optB88-vdW//r2SCAN+rVV10 gives (2,4-dimethylpentadienyl)(ethylcyclopentadienyl)ruthenium adsorbed on a full inhibitor layer of bis(dimethylamino)dimethylsilane (bound by SiMe2(NMe2)2 → SiC4H12N* + C2H6N*; 1.1 per nm²) on bare TiN(100) (1.78 nm² cell) (remark: not checked against measurements; its electronic state is in doubt) a non-dissociative adsorption energy (negative if bound) of -0.87 eV.

HSE06-D3(BJ)//r2SCAN+rVV10 predicts that MoCl5 adsorbed on a full inhibitor layer of dichlorodimethylsilane (bound by SiMe2Cl2 + H* → SiC2H6Cl* + HCl; 2.8 per nm²), less one molecule per cell, on a-SiO$_2$ (4.1 OH/nm²) (1.45 nm² surface unit cell) (remark: not checked against measurements; one patch of a glass that a learned potential made; the slab has a lower form) has a non-dissociative adsorption energy (negative if bound) of -0.85 eV.

ωB97M-V//r2SCAN+rVV10 gives dicarbonyl(cyclopentadienyl)(ethyl)ruthenium adsorbed on amorphous Ta2O5 with 4.7 OH per nm² (1.27 nm² cell) (remark: not checked against measurements; one patch of a glass that a learned potential made; the slab has a lower form) a non-dissociative adsorption energy (negative if bound) of -1.20 eV.

optB88-vdW//r2SCAN+rVV10 gives (tert-butyl)phosphine adsorbed on Si(100)-(2×1), with one Cl on each dimer atom (1.18 nm² cell) (remark: not checked against measurements) a non-dissociative adsorption energy (negative if bound) of -0.39 eV.

r2SCAN+rVV10 predicts that (cyclopentadienyl)tris(dimethylamido)hafnium adsorbed on a full inhibitor layer of benzenethiol (bound by PhSH + OH* → C6H5S* + H2O; 4.2 per nm²) on a-HfO$_2$ (6.7 OH/nm²) (1.19 nm² surface unit cell) (remark: not checked against measurements; one patch of a glass that a learned potential made) has a non-dissociative adsorption energy (negative if bound) of -0.82 eV.

optB88-vdW//r2SCAN+rVV10 gives dicarbonyl(cyclopentadienyl)cobalt adsorbed on amorphous Si3N4 with 4.3 NH2 and 4.3 NH per nm² (1.16 nm² cell) (remark: not checked against measurements; one patch of a glass that a learned potential made; the slab has a lower form) a non-dissociative adsorption energy (negative if bound) of -0.81 eV.

r2SCAN+rVV10 predicts that tetraisopropoxohafnium adsorbed on Cu$_2$O(100) with 5.6 bridging OH per 100 Å² (model for the native oxide on copper) (1.43 nm² surface unit cell) (remark: not checked against measurements; crowded by its periodic images; includes a rearrangement of the surface) has a non-dissociative adsorption energy (negative if bound) of -1.95 eV.

ωB97M-V//r2SCAN+rVV10 predicts that isopropoxodimethylaluminium adsorbed on a full inhibitor layer of acetylacetone (enol) (bound by Hacac + OH* → C5H7O2* + H2O; 3.6 per nm²) on a-Al$_2$O$_3$ (7.2 OH/nm²) (1.11 nm² surface unit cell) (remark: not checked against measurements; one patch of a glass that a learned potential made; the slab has a lower form) has a non-dissociative adsorption energy (negative if bound) of -1.66 eV.

HSE06-D3(BJ)//r2SCAN+rVV10 gives MoO2Cl2 adsorbed on a full inhibitor layer of (dimethylamino)trimethylsilane (bound by SiMe3(NMe2) + H* → SiC3H9* + C2H7N; 2.5 per nm²), less one molecule per cell, on a-Si$_2$N$_2$O with NH$_2$, OH and NH surface densities of 1.7, 3.4 and 3.4 nm⁻² (1.18 nm² surface unit cell) (remark: not checked against measurements; one patch of a glass that a learned potential made; the slab has a lower form) a non-dissociative adsorption energy (negative if bound) of -1.27 eV.

optB88-vdW//r2SCAN+rVV10 gives tetrakis(dimethylamido)hafnium adsorbed on a full inhibitor layer of diethyl sulfide (bound by Et2S → C4H9S* + ½ H2; 2.7 per nm²) on bare Cu(111) (1.48 nm² cell) (remark: not checked against measurements) a non-dissociative adsorption energy (negative if bound) of -0.93 eV.

optB88-vdW//r2SCAN+rVV10 predicts that bis(ethylcyclopentadienyl)ruthenium adsorbed on a full inhibitor layer of butylamine (bound by BuNH2 → C4H10N* + ½ H2; 2.5 per nm²), less one molecule per cell, on bare Ru(0001) (1.57 nm² cell) (remark: not checked against measurements) has a non-dissociative adsorption energy (negative if bound) of -1.21 eV.

r2SCAN+rVV10 gives tetrakis(dimethylamido)hafnium adsorbed on a-TiO$_2$ (4.1 OH/nm²) (1.46 nm² surface unit cell) (remark: not checked against measurements; one patch of a glass that a learned potential made) a non-dissociative adsorption energy (negative if bound) of -2.51 eV.

r2SCAN+rVV10 predicts that trichloro(cyclopentadienyl)hafnium adsorbed on a full inhibitor layer of acetic acid (bound by AcOH → C2H3O2* + ½ H2; 7.4 per nm²) on bare W(110) (1.48 nm² cell) (remark: not checked against measurements) has a non-dissociative adsorption energy (negative if bound) of -0.58 eV.

optB88-vdW//r2SCAN+rVV10 gives MoO2Cl2 adsorbed on a full inhibitor layer of butylamine (bound by BuNH2 → C4H10N* + ½ H2; 5.9 per nm²) on clean (110) facet of Mo (1.54 nm² surface unit cell) (remark: not checked against measurements; it binds more strongly between the inhibitors; the adsorbed precursor is ionized, so this holds only at about one per cell) a non-dissociative adsorption energy (negative if bound) of -0.78 eV.

optB88-vdW//r2SCAN+rVV10 gives tricarbonyl(trimethylenemethane)ruthenium adsorbed on a full inhibitor layer of butanethiol (bound by BuSH → C4H9S* + ½ H2; 6.1 per nm²), less one molecule per cell, on clean (0001) facet of Co (1.47 nm² surface unit cell) (remark: not checked against measurements) a non-dissociative adsorption energy (negative if bound) of -0.50 eV.

rev-vdW-DF2//r2SCAN+rVV10 gives MoCl5 adsorbed on a full inhibitor layer of acetic acid (bound by AcOH → C2H3O2* + H*; 3.2 per nm²) on bare C54-TiSi2(001) (1.57 nm² cell) (remark: not checked against measurements; includes a rearrangement of the surface; the slab has a lower form) a non-dissociative adsorption energy (negative if bound) of -1.58 eV.

ωB97M-V//r2SCAN+rVV10 predicts that aniline adsorbed on Si0.5Ge0.5(100), with OH on each dimer's Si and H on its Ge, on alternate sides of the row (1.22 nm² cell) (remark: not checked against measurements; one random arrangement of the alloy) has a non-dissociative adsorption energy (negative if bound) of -0.79 eV.

HSE06-D3(BJ)//r2SCAN+rVV10 gives bis(ethylcyclopentadienyl)ruthenium adsorbed on a full inhibitor layer of bis(dimethylamino)dimethylsilane (bound by SiMe2(NMe2)2 + H* → SiC4H12N* + C2H7N; 2.3 per nm²) on hydroxylated monoclinic ZrO$_2$(-111) with 4.5 bridging OH nm⁻² (1.33 nm² surface unit cell) (remark: not checked against measurements; the reference layer relaxed to a lower form) a non-dissociative adsorption energy (negative if bound) of -0.65 eV.